Calculated properties

Compound  Symmetry  Method  Bulk modulus B [GPa]
LiAg<sub>2</sub>SbS<sub>4</sub>  No. 82  r²SCAN+rVV10  46
Ti<sub>2</sub>W<sub>2</sub>AlC<sub>3</sub>  No. 194  PBEsol  254
TiW<sub>2</sub>Au  No. 131  r²SCAN  240
NaSc2Al7C7  P-6m2  r²SCAN  137